Calculated properties

Formula  System  Method  Remark  Result
amorphous SiOCN with 11 at.% H (Si₄₀O₄₀N₁₈C₁₀H₁₄ model)  reaction Si-O + H2S → Si-SH + H-O of one molecule with one Si-O bond, at a representative 1.66 Å Si–O bond, attacked Si coordinated by 2 O, 1 N and 1 C, leaving O by 2 Si, Si–O–Si angle 120°  rev-vdW-DF2 on r2SCAN+rVV10 geometries  barely checked against measurements; the glass is a bond-switching model; probably about 0.2 eV too low, to judge by coupled cluster on molecules; the attacked bond doesn't fully break  transition state energy E_TS (referenced to the free gas and pristine glass) 2.37 eV; barrier height from the molecule's lowest-energy configuration adjacent to the bond 2.22 eV
amorphous phase of GeO₂  reaction Ge-O + CH3OH → Ge-OCH3 + H-O of one molecule with one Ge-O bond, at one Ge–O–Ge linkage of 111°, 1.77 Å breaking bond selected for a low-energy final state, target Ge bonded to 4 O, leaving O to 2 Ge  r2SCAN+rVV10  barely checked against measurements; a learned potential made the glass; other bonds change too; probably about 0.2 eV too low, to judge by coupled cluster on molecules; the attacked bond doesn't fully break  transition state energy E_TS (referenced to the free gas and pristine glass) -0.13 eV; barrier height from the molecule's lowest-energy configuration adjacent to the bond 0.92 eV
Si(100)-(2×1):Cl with one Cl per dimer atom  etch step Cl(g) → Cl (on the site's own Si), with the surface's Ge-Si parted (the first reaction of Cl• near the Si-Si back bond of (*Ge)(*Si)SiCl2; once the site has reacted with 1 Cl2; Ge in place of one of the site's Si neighbours), simulation box with 1.18 nm² in-plane area  RPBE//r2SCAN+rVV10  r2SCAN+rVV10 missed its lab check on barriers; another bond may react more easily; includes the strain of a crowded layer; semilocal DFT tends to lower or remove radicals' barriers; without the halogen atom's spin-orbit coupling  E_TS (relative to separated reactants) 0.09 eV
3C-SiC(001)-2×1, otherwise covered with H  reaction SiH2(g) + CH3* → CH2(SiH3)* (insertion in a surface bond) at a surface Si atom, with an H-terminated Si neighbour, 1.52 nm² supercell  ωB97M-V//r2SCAN+rVV10  not checked against measurements; a structure isn't fully relaxed  TS energy vs. separated reactants 0.58 eV
amorphous phase of As₂Se₃  reaction Se-Se + H2 → Se-H + H-Se of one molecule with one Se-Se bond, at one typical 2.36 Å bond, attacked Se bonded to 1 Se and 1 As, leaving Se bonded to 1 Se and 1 As at 97° to the bond  r2SCAN on r2SCAN+rVV10 geometries  barely checked against measurements; a learned potential made the glass; other bonds change too; probably about 0.2 eV too low, to judge by coupled cluster on molecules  transition state energy E_TS (referenced to the free gas and pristine glass) 1.59 eV; barrier height from the molecule's lowest-energy configuration adjacent to the bond 0.97 eV
Si₃₀C₁₀O₅₅H₃₀ model of organosilicate glass (SiCOH) with a methyl-to-silicon ratio of 1:3  reaction Si-O + HBr → Si-Br + H-O of one molecule with one Si-O bond, site selected as typical, Si–O distance 1.63 Å, first shell of 3 O and 1 C for the attacked Si and 2 Si for the leaving O, Si–O–Si = 144°  r2SCAN on r2SCAN+rVV10 geometries  barely checked against measurements; the glass is a bond-switching model; probably about 0.2 eV too low, to judge by coupled cluster on molecules; the attacked bond doesn't fully break; a higher saddle may lie on the way  transition state energy E_TS (referenced to the free gas and pristine glass) 1.85 eV; barrier height from the molecule's lowest-energy configuration adjacent to the bond 1.53 eV
amorphous phase of GeSe₂  reaction Se-Se + HBr → Se-Br + H-Se of one molecule with one Se-Se bond, at one typical 2.34 Å bond, attacked Se bonded to 1 Se and 1 Ge, leaving Se bonded to 1 Se and 1 Ge at 102° to the bond  rev-vdW-DF2 on r2SCAN+rVV10 geometries  barely checked against measurements; a learned potential made the glass; probably about 0.2 eV too low, to judge by coupled cluster on molecules; the highest of 2 saddles; the attacked bond doesn't fully break  transition state energy E_TS (referenced to the free gas and pristine glass) 1.05 eV; barrier height from the molecule's lowest-energy configuration adjacent to the bond 1.54 eV
porous carbon-doped oxide (SiCOH) with a methyl-to-silicon ratio of 2:3 (Si₂₇C₁₈O₄₅H₅₄ supercell)  reaction Si-CH3 + H2S → Si-SH + CH4 of one molecule with one Si-CH3 bond, single site chosen for a low-energy product: bond length 1.84 Å, Si under attack with 3 O and 1 C neighbors, departing C with 3 H and 1 Si neighbors and angles to the bond of 109°, 111° and 113°  r2SCAN+rVV10  barely checked against measurements; the glass is a bond-switching model; probably about 0.2 eV too low, to judge by coupled cluster on molecules  transition state energy E_TS (referenced to the free gas and pristine glass) 2.52 eV; barrier height from the molecule's lowest-energy configuration adjacent to the bond 2.88 eV
amorphous phase of Ga₂O₃  reaction Ga-O + HF → Ga-F + H-O of one molecule with one Ga-O bond, attack on Ga bonded to 5 O, cleaving one typical 1.84 Å bond to O that links 3 Ga, at 99° and 129° to that bond  rev-vdW-DF2 on r2SCAN+rVV10 geometries  barely checked against measurements; a learned potential made the glass; other bonds change too; probably about 0.2 eV too low, to judge by coupled cluster on molecules; the search is unsure in glasses with a metal; the attacked bond doesn't fully break  transition state energy E_TS (referenced to the free gas and pristine glass) 0.83 eV; barrier height from the molecule's lowest-energy configuration adjacent to the bond 1.41 eV
hydrogenated amorphous silicon carbonitride (SiCN:H) with 21% H (modelled as Si46N32C26H28)  reaction Si-H + H2 → Si-H + H2 of one molecule with one Si-H bond, at one 1.49 Å bond picked as typical, with the attacked Si bonded to 1 H, 2 N and 1 C, and the leaving H to 1 Si  rev-vdW-DF2 on r2SCAN+rVV10 geometries  barely checked against measurements; the glass is a bond-switching model; other bonds change too; this glass's gap and easiest reactions may be those of defects; probably about 0.2 eV too low, to judge by coupled cluster on molecules  transition state energy E_TS (referenced to the free gas and pristine glass) 2.50 eV; barrier height from the molecule's lowest-energy configuration adjacent to the bond 2.67 eV
amorphous phase of Si₂N₂O  reaction Si-N + H2S → Si-SH + H-N of one molecule with one Si-N bond, one 1.87 Å Si–N bond selected for low transition-state and low product energies, attacked Si with 1 O and 3 N neighbours, leaving N with 3 Si neighbours at 89° and 153° to the bond  rev-vdW-DF2 on r2SCAN+rVV10 geometries  barely checked against measurements; a learned potential made the glass; probably about 0.2 eV too low, to judge by coupled cluster on molecules; a higher saddle may lie on the way  transition state energy E_TS (referenced to the free gas and pristine glass) 1.47 eV; barrier height from the molecule's lowest-energy configuration adjacent to the bond 1.01 eV
amorphous phase of MgSiO₃  reaction Mg-O + NH3 → Mg-NH2 + H-O of one molecule with one Mg-O bond, at a representative 2.09 Å Mg–O bond, with the attacked Mg coordinated by 5 O, and the leaving O by 1 Si and 3 Mg at 91°, 95° and 104° to that bond  r2SCAN on r2SCAN+rVV10 geometries  barely checked against measurements; a learned potential made the glass; other bonds change too; probably about 0.2 eV too low, to judge by coupled cluster on molecules; the search is unsure in glasses with a metal; a higher saddle may lie on the way  transition state energy E_TS (referenced to the free gas and pristine glass) 2.70 eV
amorphous SiO₂ with one OH group per six Si atoms (Si₃₆O₇₅H₆ model)  reaction Si-OH + H2S → Si-SH + H2O of one molecule with one Si-OH bond, minimum from a search over such bonds  r2SCAN on r2SCAN+rVV10 geometries  barely checked against measurements; the glass is a bond-switching model; probably about 0.2 eV too low, to judge by coupled cluster on molecules  transition state energy E_TS (referenced to the free gas and pristine glass) 1.57 eV
hydrogenated amorphous silicon, with 10% H (modelled as H12Si108)  reaction Si-H + CH3OH → Si-OCH3 + H2 of one molecule with one Si-H bond, mean over 3 typical bonds  PBE0-D3(BJ) on r2SCAN+rVV10 geometries  barely checked against measurements; a learned potential made the glass; some cells of the glass have a lower form; probably about 0.2 eV too low, to judge by coupled cluster on molecules  transition state energy E_TS (referenced to the free gas and pristine glass) 1.98 eV
amorphous SiC:H dielectric whose H atomic fraction is 42% (represented by Si₄₀C₄₄H₆₀)  reaction Si-CH3 + CH3OH → Si-OCH3 + CH4 of one molecule with one Si-CH3 bond, low-product bond of 1.89 Å, the attacked Si in 4-fold C coordination, the leaving C linked to 3 H and 1 Si at 104°, 109° and 122° to the bond  r2SCAN+rVV10  barely checked against measurements; the glass is a bond-switching model; probably about 0.2 eV too low, to judge by coupled cluster on molecules  transition state energy E_TS (referenced to the free gas and pristine glass) 2.28 eV; barrier height from the molecule's lowest-energy configuration adjacent to the bond 2.56 eV
amorphous phase of Al₂SiO₅  reaction Al-O + NH3 → Al-NH2 + H-O of one molecule with one Al-O bond, 2-bond average, typical sites  r2SCAN on r2SCAN+rVV10 geometries  barely checked against measurements; a learned potential made the glass; probably about 0.2 eV too low, to judge by coupled cluster on molecules; the search is unsure in glasses with a metal; at some sites the attacked bond doesn't fully break  transition state energy E_TS (referenced to the free gas and pristine glass) 3.09 eV